DFT results

Crystal & Case & Theory & Remark & Result \\
\hline
oxygen interstitial in melt-quenched amorphous InGaZnO4 (270 K/ps) & at a site where it rests at charge 0 as a peroxide ion, with O bonded to Ga at 1.90 Å, Ga at 2.04 Å, and O bonded to In at 2.31 Å, Zn at 2.31 Å, In at 2.63 Å & r²SCAN & a learned potential made the glass; not checked against measurements, and a related check on crystals missed; the RPA puts such levels lower in energy; one site in one model & (-2/0) charge transition level below the CBM 0.75 eV \\
O vacancy in amorphous In–Ga–Zn–O with a cation ratio In:Ga:Zn of 4:1:1 & structure 2, 174 atoms per cell & HSE06 (relaxed in HSE06) & a learned potential made the glass; not checked against measurements; the RPA puts such levels lower in energy; corrected for the glass's own relaxation & E_C − ε(+2/0) with each charge state at its lowest-energy site -0.32 eV \\
hole-induced peroxide defect (self-trapped holes, net charge +2) in amorphous In-Ga-Zn oxide of atomic ratio In:Ga:Zn = 2:1:3 & arithmetic mean over sites at the VB maximum & HSE & a learned potential made the glass; not checked against measurements, and a related check on crystals missed & (0/+2) charge transition level below the CBM 1.43 eV; (0/+2) charge transition level above the VBM 0.78 eV \\
one F atom replacing one O atom in amorphous Ga-Zn oxide (Ga:Zn atomic ratio 1:1) & site: O, original bonds: O–Ga 1.83 Å, O–Ga 1.88 Å, O–Zn 1.99 Å & HISS & a learned potential made the glass; not checked against measurements; one site in one model; includes a lasting rearrangement of the glass & (-1/+1) charge transition level below the CBM 0.38 eV \\
O_i defect in amorphous In-Zn oxide, cation ratio In:Zn = 5:1 & at a site where it rests at charge 0 as a peroxide ion, with O bonded to Zn at 2.05 Å, In at 2.30 Å, In at 2.37 Å, and O bonded to In at 2.12 Å, In at 2.23 Å, In at 2.39 Å & r²SCAN & a learned potential made the glass; not checked against measurements, and a related check on crystals missed; a single hole may be bound too weakly; one site in one model; includes a lasting rearrangement of the glass & (-1/0) charge transition level below the CBM 0.82 eV; (-1/0) charge transition level above the VBM 0.05 eV \\
a-In-Ga-Zn-O (In:Ga:Zn = 4:2:3) containing an O_i defect & site hosting a peroxide anion at net defect charge 0, cation–O distances 1.92 Å (Ga) and 2.08 Å (Zn) for one atom, 1.94 and 1.99 Å (both Zn) for the other & HSE06 (relaxed in HSE06) & a learned potential made the glass; not checked against measurements, and a related check on crystals missed; the RPA puts such levels lower in energy; one site in one model & (-2/0) charge transition level below the CBM 0.85 eV \\
Cl on O's site in amorphous In-Ga-Zn oxide (In:Ga:Zn = 2:1:1) & at an O site originally bonded to Ga at 1.87 Å, Zn at 2.00 Å, In at 2.06 Å, Zn at 2.09 Å & HISS & a learned potential made the glass; not checked against measurements; one site in one model; may include the glass's own relaxation & (-1/+1) charge transition level below the CBM -0.38 eV \\
interstitial O in amorphous In-Ga oxide (In:Ga = 1:1) & at a site where it rests at charge 0 as a peroxide ion, with O bonded to In at 2.17 Å, In at 2.19 Å, and O bonded to Ga at 1.96 Å, Ga at 2.20 Å, In at 2.29 Å & DD-PBE0 & a learned potential made the glass; not checked against measurements, and a related check on crystals missed; a single hole may be bound too weakly; one site in one model & (-1/0) charge transition level below the CBM 0.85 eV; (-2/-1) charge transition level below the CBM 1.92 eV; (-1/0) charge transition level above the VBM 2.93 eV; (-2/-1) charge transition level above the VBM 1.85 eV \\
a-In-Ga-Zn-O (In:Ga:Zn = 5:1:3) containing an O_i defect & site relaxing to an O–O peroxide dimer in the 0 charge state, with neighbors Zn at 2.03 Å and In at 2.18 and 2.65 Å on one end, In at 2.10 and 2.16 Å on the other & HSE06 (relaxed in HSE06) & a learned potential made the glass; not checked against measurements, and a related check on crystals missed; one site in one model & (-1/0) charge transition level below the CBM 0.47 eV; (-2/-1) charge transition level below the CBM 0.90 eV; (-2/0) charge transition level above the VBM 1.63 eV; (-1/0) charge transition level above the VBM 1.85 eV; (-2/-1) charge transition level above the VBM 1.42 eV \\
interstitial H in amorphous In-Ga-Zn oxide (In:Ga:Zn = 10:1:1) & mean over sites & HISS & a learned potential made the glass; not checked against measurements; some of its traps are shallow in r2SCAN, and may ionise in a larger cell & (-1/+1) charge transition level below the CBM -0.85 eV; E_C − ε(+1/-1) after any downhill hop in each charge state -0.83 eV \\
N on O's site in amorphous In-Zn oxide (In:Zn = 1:1) & at an O site originally bonded to Zn at 1.92 Å, Zn at 1.96 Å, Zn at 2.04 Å, In at 2.21 Å & r²SCAN & a learned potential made the glass; not checked against measurements, and a related check on crystals missed; a single hole may be bound too weakly; one site in one model; in a larger cell the conduction band may take its electrons & (-1/0) charge transition level below the CBM 0.07 eV; (-1/0) charge transition level above the VBM 0.84 eV \\
interstitial O in amorphous In-Ga-Zn oxide (In:Ga:Zn = 2:1:2) & at a site where it rests at charge 0 as a peroxide ion, with O bonded to Ga at 2.12 Å, In at 2.23 Å, and O bonded to Ga at 1.94 Å, Zn at 1.97 Å & HISS & a learned potential made the glass; not checked against measurements, and a related check on crystals missed; a single hole may be bound too weakly; one site in one model & (-1/0) charge transition level below the CBM 0.60 eV; (-2/-1) charge transition level below the CBM 1.54 eV; (-1/0) charge transition level above the VBM 2.71 eV; (-2/-1) charge transition level above the VBM 1.77 eV \\